DFT results

Within transition-state theory on CCSD(T)//PBE0-D3(BJ), the gas-phase reaction Ti(OMe)3(OiPr) → TiH(OMe)3 + Me2CO (remark: not checked against measurements; the saddle lies below the separated products) is found to have a log10 of the first-order rate coefficient at the high-pressure limit, in s⁻¹, at 200 °C of -8.7, a log10 of the first-order rate coefficient at the high-pressure limit, in s⁻¹, at 300 °C of -4.8 and a log10 of the first-order rate coefficient at the high-pressure limit, in s⁻¹, at 400 °C of -2.1.
the gas-phase reaction PH2(vinyl) → PH + C2H4 was studied in transition-state theory on CCSD(T)//PBE0-D3(BJ) (remark: not checked against measurements; the products need a change of spin), where its log10 of the first-order rate coefficient at the high-pressure limit, in s⁻¹, at 200 °C equals -9.4, its log10 of the first-order rate coefficient at the high-pressure limit, in s⁻¹, at 300 °C equals -5.4 and its log10 of the first-order rate coefficient at the high-pressure limit, in s⁻¹, at 400 °C equals -2.6.
Within transition-state theory on CCSD(T)//PBE0-D3(BJ), the gas-phase reaction GaMe2(vinyl) → GaHMe2 + C2H2 (remark: not checked against measurements) is found to have a log10 of the first-order rate coefficient at the high-pressure limit, in s⁻¹, at 200 °C of -11.2, a log10 of the first-order rate coefficient at the high-pressure limit, in s⁻¹, at 300 °C of -6.9 and a log10 of the first-order rate coefficient at the high-pressure limit, in s⁻¹, at 400 °C of -3.9.
the gas-phase reaction SbH2Et → SbH + C2H6 was studied in transition-state theory on ωB97M-V//PBE0-D3(BJ) (remark: not checked against measurements; the products need a change of spin), where its log10 of the first-order rate coefficient at the high-pressure limit, in s⁻¹, at 200 °C equals -6.5, its log10 of the first-order rate coefficient at the high-pressure limit, in s⁻¹, at 300 °C equals -3.0 and its log10 of the first-order rate coefficient at the high-pressure limit, in s⁻¹, at 400 °C equals -0.5.
the gas-phase reaction Bi(OMe)3 → BiH(OMe)2 + HCHO was studied in transition-state theory on PBE0-D3(BJ) (remark: not checked against measurements), where its log10 of the first-order rate coefficient at the high-pressure limit, in s⁻¹, at 200 °C equals -4.5, its log10 of the first-order rate coefficient at the high-pressure limit, in s⁻¹, at 300 °C equals -1.4 and its log10 of the first-order rate coefficient at the high-pressure limit, in s⁻¹, at 400 °C equals 0.8.
Within transition-state theory on r²SCAN-D4//PBE0-D3(BJ), the gas-phase reaction Zr(NMe2)3(NEtMe) → ZrH(NMe2)3 + MeN=CHMe (remark: not checked against measurements; the saddle lies below the separated products) is found to have a log10 of the first-order rate coefficient at the high-pressure limit, in s⁻¹, at 200 °C of -4.8, a log10 of the first-order rate coefficient at the high-pressure limit, in s⁻¹, at 300 °C of -1.7 and a log10 of the first-order rate coefficient at the high-pressure limit, in s⁻¹, at 400 °C of 0.6.
Within transition-state theory on ωB97M(2)//PBE0-D3(BJ), the gas-phase reaction InH2(OiPr) → InH + iPrOH (remark: not checked against measurements) is found to have a log10 of the first-order rate coefficient at the high-pressure limit, in s⁻¹, at 200 °C of -7.4, a log10 of the first-order rate coefficient at the high-pressure limit, in s⁻¹, at 300 °C of -3.8 and a log10 of the first-order rate coefficient at the high-pressure limit, in s⁻¹, at 400 °C of -1.2.
Within transition-state theory on r²SCAN-D4//PBE0-D3(BJ), the gas-phase reaction V(NtBu)(OiPr)3 → V(NtBu)H(OiPr)2 + Me2CO (remark: not checked against measurements; the saddle lies below the separated products) is found to have a log10 of the first-order rate coefficient at the high-pressure limit, in s⁻¹, at 200 °C of -6.4, a log10 of the first-order rate coefficient at the high-pressure limit, in s⁻¹, at 300 °C of -2.8 and a log10 of the first-order rate coefficient at the high-pressure limit, in s⁻¹, at 400 °C of -0.3.
the gas-phase reaction AlMe2(NEt2) → AlMe2(NHEt) + C2H4 was studied in transition-state theory on CCSD(T)//PBE0-D3(BJ) (remark: not checked against measurements), where its log10 of the first-order rate coefficient at the high-pressure limit, in s⁻¹, at 200 °C equals -19.1, its log10 of the first-order rate coefficient at the high-pressure limit, in s⁻¹, at 300 °C equals -13.4 and its log10 of the first-order rate coefficient at the high-pressure limit, in s⁻¹, at 400 °C equals -9.3.
the gas-phase reaction SbH2(nPr) → SbH + C3H8 was studied in transition-state theory on r²SCAN-D4//PBE0-D3(BJ) (remark: not checked against measurements; the products need a change of spin), where its log10 of the first-order rate coefficient at the high-pressure limit, in s⁻¹, at 200 °C equals -5.5, its log10 of the first-order rate coefficient at the high-pressure limit, in s⁻¹, at 300 °C equals -2.2 and its log10 of the first-order rate coefficient at the high-pressure limit, in s⁻¹, at 400 °C equals 0.2.
Within transition-state theory on r²SCAN-D4//PBE0-D3(BJ), the gas-phase reaction TaCl4(NiPr2) → TaHCl4 + iPrN=CMe2 (remark: not checked against measurements; the saddle lies below the separated products) is found to have a log10 of the first-order rate coefficient at the high-pressure limit, in s⁻¹, at 200 °C of -7.0, a log10 of the first-order rate coefficient at the high-pressure limit, in s⁻¹, at 300 °C of -3.5 and a log10 of the first-order rate coefficient at the high-pressure limit, in s⁻¹, at 400 °C of -1.0.
the gas-phase reaction S(OMe)2 → SH(OMe) + HCHO was studied in transition-state theory on CCSD(T)//PBE0-D3(BJ) (remark: not checked against measurements), where its log10 of the first-order rate coefficient at the high-pressure limit, in s⁻¹, at 200 °C equals -22.8, its log10 of the first-order rate coefficient at the high-pressure limit, in s⁻¹, at 300 °C equals -16.4 and its log10 of the first-order rate coefficient at the high-pressure limit, in s⁻¹, at 400 °C equals -12.0.